Simulation summary

Calculations on a C atom (bonded to 3 H and N; one of 6 alike) of intact adsorbed HfCp(NMe2)3 on clean, distorted cubic TaN(100) surface (adsorbate coverage of 0.65 per nm²) with PBEsol ΔSCF on r²SCAN+rVV10 geometries (remark: its lab check passed, but had no case like this; the thin slab distorts; the surface is metastable, as it has a lower form; the slab is probably too thin, so it may be 0.4 eV off; a bond of the surface opens) yield a C 1s binding energy (referenced to the Fermi level, calibrated to one measured line) of 285.98 eV. Calculations on the reaction Ru(cyclo[C(CH(CH3)2)CHCHC(CH2)CHCH])(tmm)* → Ru(tmm)* + cyclo[C(CH(CH3)2)CHCHC(CH2)CHCH]* on Ru(0001) (tmm: trimethylenemethane) with harmonic transition-state theory on rev-vdW-DF2 (remark: this method missed its lab check on barriers; close to its periodic image, so may depend on the cell's size; the barrier may be too low, as DFT didn't follow the whole path) yield a 200 °C forward rate constant, log10(k/s⁻¹) of 4.3, a 300 °C forward rate constant, log10(k/s⁻¹) of 5.7, a 400 °C forward rate constant, log10(k/s⁻¹) of 6.6 and a log10(k_rev/s⁻¹) at 300 °C, per site at unit coverages of 3.7. Calculations on gold at an interstitial site in Ge-I (q = +1, without phonon-carrier scattering) with HSE06 (partly with r²SCAN force constants) + T-matrix and Boltzmann transport (remark: the same calculation in r2SCAN missed its lab check on dopants that give free carriers; rough, as an atom is too loosely held to be harmonic) yield a lattice thermal conductivity at 300 K for a defect concentration of 1 × 10¹⁷ cm⁻³ of 66.1 W/mK, a lattice thermal conductivity (LTC) with 1 × 10^18 defects/cm^3 at T = 300 K of 63.2 W/mK, a kL (300 K, defect conc. 1e19 cm⁻³) of 51.3 W/mK and a κL at 300 K with 1 × 10²⁰ defects/cm³ of 27.4 W/mK. Calculations on the reaction Ru(EtCp)2 → Ru(EtCp)* + EtCp* (Ru(EtCp)2 = bis(ethylcyclopentadienyl)ruthenium) at a full inhibitor layer of 3-hexyne (bound by hexyne → C6H9* + ½ H2; 3.4 per nm²) on bare (0001) face of cobalt (1.47 nm² supercell, gas pressure 10 Pa) with transition-state theory on optB88-vdW//r²SCAN+rVV10 (remark: not checked against measurements; a surface atom is drawn up, over an unknown barrier; from a constrained structure, not a true saddle; the final products' energy is unknown; with estimated vibrations) yield a log10 of net reaction events per site per second at 150 °C, disregarding competing reactions of -58.6, a log10 of net reaction events per site per second at 250 °C, disregarding competing reactions of -47.6 and a log10 of net reaction events per site per second at 350 °C, disregarding competing reactions of -40.2. With ωB97M-V//ωB97X-D3(BJ), we obtain for electron-impact ion-pair formation from gas-phase BBr2 giving BBr⁺ and Br⁻ (remark: not checked against measurements) a thermochemical onset at 0 K of 9.08 eV. Calculations on a C atom (in a molecule with no bond to the surface; bonded to N and 2 C; C-N 1.36 Å, C-C 1.40 to 1.41 Å) of intact adsorbed benzotriazole on hydroxylated α-cristobalite SiO2(101) (single silanols, 4.9 OH/nm²) (adsorbate coverage of 0.61 per nm²) with r²SCAN+rVV10 yield a vertical offset Δz from the highest non-H atom of the pre-adsorption surface of 1.9 angstrom. With B2GP-PLYP-D3(BJ)//ωB97X-D3(BJ), we obtain for electron attachment to an isolated OAc molecule with dissociation into neutral CO2 and the CH3⁻ anion (parent molecule: the neutral radical of the acetato ligand) (remark: not checked against measurements) a thermochemical onset at 0 K of -0.65 eV. With LDA, we obtain for rock-salt-structured MgO with Mg-site Be substitution (4 in 16 f.u.) (one quasi-random cell, (001) film at +2% biaxial strain, space group P1, pseudocubic axes a ≤ b, single domain at 0 K and fixed strain) (remark: not checked against measurements; r2SCAN+rVV10 misses the rise in permittivity seen in real (Be,Mg)O films) an out-of-plane dielectric constant between fields of ±1 MV/cm of 8.88, an induced OOP polarization at a bias field of 1 MV/cm of 0.70 μC/cm² and an energy stored per unit volume at a through-thickness field of 1 MV/cm of 0.35 J/cm³. With scalar-relativistic r²SCAN, we obtain for an isolated neutral Li–Zn atom pair (unrestricted formalism, lowest electronic state obtained) a number of unpaired electrons (nα − nβ) at r = 1.3 Å of 1, a number of unpaired electrons (nα − nβ) at r = 1.4 Å of 1, a number of unpaired electrons (nα − nβ) at r = 1.5 Å of 1, a number of unpaired electrons (nα − nβ) at r = 1.6 Å of 1, a number of unpaired electrons (nα − nβ) at r = 1.8 Å of 1 and a number of unpaired electrons (nα − nβ) at r = 2 Å of 1. Calculations on copper replacing titanium in rutile TiO2 in #136 (charge +2, spin 5/2, about C1 symmetry, nucleus: Ti with 6 O at 1.82 to 2.13 Å, 3.19 Å from the atom with the most spin) with HSE06 (remark: a lower, rearranged state exists) yield an atomic spin population (Voronoi partitioning) of -0.037 electrons, a Ns↑ − Ns↓ in the atom's PAW sphere of -0.003 electrons, an atomic p spin population ρp (PAW sphere) of -0.006 electrons and a d-orbital spin population in the atom's PAW sphere of -0.034 electrons. With rev-vdW-DF2 on r²SCAN+rVV10 geometries, we obtain for the reaction Si-H + H2 → Si-H + H2 of one molecule with one Si-H bond in hydrogenated amorphous SiC with 42 atomic percent hydrogen (simulated as Si40C44H60) (for one representative 1.48 Å bond, attacked Si with Si–H 1.48 Å and Si–C 1.85, 1.87 and 1.89 Å, leaving H bonded to 1 Si) (remark: not checked against measurements; the glass is a bond-switching model) an energy of the pre-reaction complex relative to the gas-phase molecule and the bare glass of -0.10 eV. With r²SCAN+rVV10, we obtain for an unsupported 3-cation-layer (011) slab cleaved from ferroelectric o-ZrO2 (Pca21) (polar axis [001], no adsorbates, faces labeled by the initial (as-cut) polarization direction) (remark: not checked against measurements; the film left that phase as it relaxed, and what it became depends on the search; the k-mesh can miss a band edge) an ionization energy at the positive polar face of 6.24 eV, an ionization potential of the negatively polarized surface of 7.57 eV, an electron affinity E_vac − EC on the side with positive bound polarization charge of 2.22 eV, an electron affinity of the negative polar surface of 3.55 eV and a computed VBM–CBM gap (counting any surface states) of 4.0 eV. Calculations on gaseous Rh(NCMe) (name: (acetonitrile)rhodium) with ωB97M-V//ωB97X-D3(BJ) (remark: not checked against measurements) yield an adiabatic ionization energy (rearranged cation) of 6.05 eV. Calculations on polar orthorhombic (Pca21) Hf0.5Zr0.5O2 with Gd on 6.25% of the cation sites and compensating vacancies on 1.56% of the O sites (stress-free, one quasi-random Hf15Zr15Gd2O63 cell, uniform polarization reversal with oxygen crossing the cation planes, through Pbcm) with r2SCAN (remark: the same calculation in r2SCAN+rVV10 missed its lab check; real films switch at far lower fields) yield an intrinsic coercive field from max. dE/dP along the path, forward switching of 17.7 MV/cm and an intrinsic coercive field for backward switching, from the steepest slope of the energy path of 16.9 MV/cm. With r²SCAN+rVV10, we obtain for monoclinic (P21/c) Hf0.5Zr0.5O2 with Ga on 6.25% of the cation sites and compensating vacancies on 1.56% of the O sites (clamped to the polar phase's (001) plane at +1% biaxial strain, in its own lowest orientation, one quasi-random Hf15Zr15Ga2O63 cell) a crystal density of 7.870 g/cm3 and an effective polar phonon wavenumber of 347 cm⁻¹. With HSE06, we obtain for V_O in a-In-Ga-Zn-O (In:Ga:Zn = 1:3:6) (model 7 (154 atoms/cell)) (remark: a learned potential made the glass; not checked against measurements) a percolation barrier for migration, referenced to the deepest site, charge +2 of 1.88 eV. Calculations on iron at an interstitial site in diamond (C) (charge state -1, 1 unpaired electron) with r2SCAN (remark: rough, as its spin state depends on the k-points) yield an interatomic distance r between Fe and its 5th–6th closest C atoms of 1.83 angstrom, a radial spring constant between iron and the 5th to 6th closest carbon atoms of 22.0 eV/Å², a Fe–C distance (7th nearest C atom) of 1.84 angstrom and a Fe–C stretching force constant for the 7th nearest C atom of 16.7 eV/Å². With r²SCAN+rVV10, we obtain for an inhibitor layer of trichloro(propyl)silane (bound by Si(nPr)Cl3 + H* → SiC3H7Cl2* + HCl) on amorphous Si3N4, surface groups: 4.3 NH2/nm² + 4.3 NH/nm² (inhibitor coverage 0.9 nm⁻² (molecules), 1.16 nm² cell) (remark: one patch of a glass that a learned potential made; sensitive to the site; the slab has a lower form) a mean interatomic distance of the Si-N bonds to the surface of 1.66 angstrom, a mean Bader charge summed over the atoms of a molecule's largest adsorbed fragment of 0.75 e and a change in cell dipole moment relative to the uninhibited surface, positive with the positive end outward of -0.27 e Å. Calculations on W(CO)5⁻ formation through loss of neutral PH3 in DEA to gaseous W(CO)5(PH3) with ωB97M-V//ωB97X-D3(BJ) (remark: not checked against measurements) yield a thermochemical onset at 0 K of -0.43 eV. Calculations on an In atom (neighbours O at 2.13, 2.24, 2.24, 2.24 and 2.36 Å; H at 1.78 Å; nearest metal In at 3.16 Å; 1.78 Å from the defect) at an O vacancy holding two H (charge 0; as two H on metals; the missing O was bonded to 4 In; nearest metals In at 1.8 Å, In at 2.4 Å, In at 2.5 Å, In at 3.1 Å and In at 3.7 Å) in amorphous In2O3 with LAK on r²SCAN geometries (remark: such values missed their lab check, which had only other elements; a learned potential made the glass) yield a ¹¹⁵In nuclear quadrupole coupling constant (C_Q) of -269 MHz and an EFG asymmetry parameter η of 0.49. Calculations on gaseous CrI3 (name: chromium triiodide) with ωB97M-V//ωB97X-D3(BJ) yield a ΔE_relax (anion, neutral geometry → anion geometry) of -0.51 eV. Calculations on an O atom (bonded to 2 In and 2 Ga; 2.74 Å from the defect) at interstitial H (charge +1; as a hydroxyl; nearest metals In at 2.6 Å, In at 2.6 Å, Zn at 2.8 Å, Ga at 3.0 Å and Ga at 3.0 Å) in amorphous InGaZnO4 of low density (5.53 g/cm³) with HSE06 on r²SCAN geometries (remark: such values missed their lab check; a learned potential made the glass; the sign means little, as η is near 1) yield an oxygen-17 quadrupolar coupling C_Q of -2.53 MHz. Calculations on the gas-phase reaction GaMeF2 → GaF2 + Me with a collision-limit estimate on PBE0-D3(BJ) (remark: not checked against measurements) yield a log10 of an upper bound on the high-pressure rate constant in s⁻¹ at 200 °C of -17.2, a log10 of an upper bound on the high-pressure rate constant in s⁻¹ at 300 °C of -11.1 and a log10 of an upper bound on the high-pressure rate constant in s⁻¹ at 400 °C of -6.8. With transition-state theory on rev-vdW-DF2//r²SCAN+rVV10, we obtain for the reaction GeH3* → GeH2* + H* (decomposition of an adsorbed fragment; the group's H moves to a surface Si atom that is three or more bonds from its site, and its Ge atom bonds to a surface Si atom that is two bonds from its site) at the two atoms of one dimer (Si-GeH3 and Si-H) on otherwise clean Si(001)-(2×1) surface (2.36 nm² surface cell) (remark: r2SCAN+rVV10 missed its lab check on barriers; a lower path may exist; its electronic state is in doubt; the path was followed in a higher electronic state) a log10[k(400 °C)/s⁻¹] of 7.4, a log10[k(600 °C)/s⁻¹] of 8.6, a log10[k(800 °C)/s⁻¹] of 9.4 and a log10[k(1000 °C)/s⁻¹] of 10.0. With HSE06, we obtain for Pt on Ga's site in wurtzite GaN in P63mc (remark: a charge may not be stable) a lowest stable defect charge state of -2 e. Calculations on Pca2₁ ZrO2 with 6.25% Co on cation sites, compensated by vacancies on 3.12% of O sites (no applied stress, Zr30Co2O62 quasirandom supercell (one configuration), homogeneous reversal via polar-spacer layer interchange) with HSE06 on r²SCAN+rVV10 geometries yield a computed VBM–CBM gap (at the transition state) of 4.2 eV. With PBEsol on r²SCAN geometries, we obtain for amorphous ZrB2 with one added Cu atom (atom relaxed after insertion at the largest voids, unweighted mean over sites) (remark: the same calculation in r2SCAN missed its lab check; a learned potential made the glass; single hops understate the barrier to diffusion) a lowest barrier for a single hop of 2.03 eV and a solution energy at the saddle point of the lowest-barrier hop, relative to bulk Cu of 1.95 eV. With r²SCAN-D4//ωB97X-D3(BJ), we obtain for the gas-phase ligand exchange Ta((CH3)3CN)(N(CH3)2)3 + Si2H6 → TaH((CH3)3CN)(N(CH3)2)2 + CH3N(CH3)SiH2SiH3 (remark: not checked against measurements) a ΔH of reaction at 298 K of 55.3 kJ/mol. Calculations on LiTaO3 in #161 (LiNbO3 structure, (10-10) biaxial tension, equal in-plane strains, zero out-of-plane normal stress) with r2SCAN (remark: past the first instability in r2SCAN) yield an in-plane normal stress σ_[-12-10] at σ_max (+ for tension) of 10.4 GPa, an in-plane normal stress perpendicular to [-12-10] at maximum stress (tension positive) of 16.4 GPa, a minimum Li–O distance at maximum stress among atoms that are neighbors in the unstrained crystal of 2.09 angstrom, a length of the longest original Li–O bond at the stress maximum of 2.72 angstrom, a minimum Ta–O distance at maximum stress among atoms that are neighbors in the unstrained crystal of 1.87 angstrom and a length of the longest original Ta–O bond at the stress maximum of 2.38 angstrom. Calculations on Pca2₁ Hf0.5Zr0.5O2 with 6.25% Sn on the cation sites (zero stress, one Hf15Zr15Sn2O64 special quasirandom structure (SQS)) with PBEsol yield a one third of the trace of the static dielectric tensor at fixed strain of 24.1, a κ along the long axis a (static, fixed strain) of 20.9, a constant-strain static dielectric constant, b-axis component of 26.2 and a static dielectric constant along the polar c axis at fixed strain of 25.2. Calculations on the aqueous cleavage of the Si-C bond of SiF3-CH3 (a cluster model of a low-k organosilicate) by F⁻ (2 further explicit waters, etchant at 1 mol/L, associative path) with ωB97M-V/SMD//B3LYP-D4 (remark: this method missed its lab check) yield an electronic part (gas phase) of the Gibbs activation barrier at 25 °C of 153.8 kJ/mol, a continuum solvation contribution to ΔG‡ at 25 °C of -21.4 kJ/mol, a vibrational zero-point term in the activation Gibbs energy at T = 25 °C of -9.5 kJ/mol, a thermal enthalpy component of the free energy barrier at 25 °C of -4.1 kJ/mol and an entropy term (-TΔS) of the free energy barrier at 25 °C of 11.2 kJ/mol. Calculations on hafnium replacing boron in cubic BP (Δμi = 0 for all elements, relative to the elemental phases) with rev-vdW-DF2 with HSE06 band edges (remark: not converged with the cell's size; not checked against measurements) yield an E_form (EF at midgap) of 4.78 eV and a stable charge state q at midgap EF of 1 e.